DFT results

## Nb2ScB6 (space group P6/mmm), (10-10) surface plane, 18.6 Å film
LDA results
density of states N(E) averaged over approximately E_F ± 0.2 eV: 0.228 states/eV per atom

## Ti3Ni2 (space group P4/mmm), (110) surface, 4.2 Å film
r²SCAN results
mean nearest-neighbor separation: 2.407 angstrom
distance between the top and bottom atomic planes of the slab: 2.260 angstrom
shortest interatomic distance: 2.365 angstrom

## AlNi4Ge (space group Pmc21)
r²SCAN results
lattice parameter a: 3.761 angstrom
lattice constant b: 7.288 angstrom
c-axis lattice parameter: 4.960 angstrom

## Co3SrGe2 (space group P6/mmm), Al substitutional on Ge, 1 in 12
r2SCAN+SOC results
density of states N(E) averaged over approximately E_F ± 0.4 eV: 0.814 states/eV per atom

## MoOCl3 (space group C2)
MS-PBEl results
highest spin magnetic moment among all atomic sites: 0.804 μ_B

## TiBaS4 (space group C2/c)
PET-MAD-S 1.6 (machine-learned potential) results
average volume per atom: 28.0 Å³/atom

## AlInAg2Te4 (space group I-4), Cd substitutional on In, 1 in 5
HSE06 results
theoretical widest band gap in the vicinity of the Fermi level: 1.481 eV
theoretical HOMO-LUMO gap: 0.000 eV

## BaMnCO3F2 (space group P63/m), H substituting for O, 1 in 18
PBEsol results
total spin moment per cell: 29 μ_B
highest spin magnetic moment among all atomic sites: 4.210 μ_B

## Ba3ZnN2O (space group P4/mmm), (110) surface, 8.6 Å film
HISS results
valence band maximum below the vacuum level: 3.03 eV

## Al3Ga3P5Sb (space group Cm), Mg substitutional on Al (site 1 of 3), 1 in 9
r²SCAN results
substitution energy: 0.66 eV

## AlLa3Mg (space group Cmcm), (001) surface plane, 10.9 Å film
r²SCAN results
mean nearest-neighbor separation: 3.273 angstrom
distance between the top and bottom atomic planes of the slab: 9.035 angstrom
shortest interatomic distance: 3.208 angstrom

## MgPb5Te3Se3 (space group P4/mmm)
LDA results
remark: doubtful: the gap is so narrow that the bands may be crossed or inverted
theoretical energy gap: 0.09 eV

## Ca3Mg8La (space group R3m), neutral Ca interstitial, 48-atom cell, from the pure elements
HSE06 results
remark: doubtful: it includes the strain energy of another functional's geometry
E_form: 2.59 eV

## Hf2Co2In, (100) film, about 7 Å thick (on the ordered crystal's own axes), with Ir for the outermost Co
HSE06 results
theoretical energy gap: 0.00 eV

## CsCl-type RuV, Cr substitutional on vanadium, 25% Cr
LDA results
density of states N(E) averaged over approximately E_F ± 0.4 eV: 1.393 states/eV per atom
near-E_F spin polarization: 21.04 %
total spin moment per cell: 2.956 μ_B
highest spin magnetic moment among all atomic sites: 2.047 μ_B

## CoPt9Sn2 (space group P4/mmm), neutral Pt-on-Sn antisite, 24-atom cell
r²SCAN results
remark: not the ground state
mean outward relaxation of the nearest neighbours around the defect: -0.009 angstrom
largest host-atom relaxation distance: 0.079 angstrom

## U2AsN2 (space group P-3m1), (11-20) surface plane, 7.6 Å film
optB86b-vdW+SOC results
remark: doubtful
E_vac − E_F: 3.31 eV

## ZnPt4Fe (space group P4/mmm), (110) surface plane, 3.9 Å film
PBEsol results
mean nearest-neighbor separation: 2.560 angstrom
distance between the top and bottom atomic planes of the slab: 2.358 angstrom
shortest interatomic distance: 2.511 angstrom

## Mg2SrF6 (space group P-31m), (11-20) surface plane, 10.5 Å film
PBEsol results
valence band maximum below the vacuum level: 8.37 eV

## MgSc2Ge2 (space group P4/mbm), neutral Mg vacancy, 30-atom cell, from the pure elements
HSE06 results
remark: doubtful: it includes the strain energy of another functional's geometry
E_form: 2.01 eV

## Pd3PtLa4 (space group Pmm2)
SOGGA results
average volume per atom: 24.1 Å³/atom

## Sc9ZrAl2 (space group P4/mmm), Ge substituting for Al, 1 in 4
HSE06 results
density of states N(E) averaged over approximately E_F ± 0.4 eV: 0.972 states/eV per atom

## W3ZrHf2N6 (space group P3)
PBEsol results
theoretical energy gap: 0.00 eV

## Cd3HgS3Se (space group Cm)
LDA results
theoretical E_g (direct): 0.420 eV